{"compound": "SiH2(NEt2)2 adsorbed on Ru(0001), with a quarter layer of O in hcp hollows (2×2)", "system": "coverage 0.57 per nm², intact", "method": "rev-vdW-DF2", "remark": "partly dissociated, with a bond stretched by over 18%; at best metastable, as a reacted form is lower in r2SCAN+rVV10; a bond of the surface opens", "shortest Si_ads–Ru_surf bond distance [angstrom]": 2.32}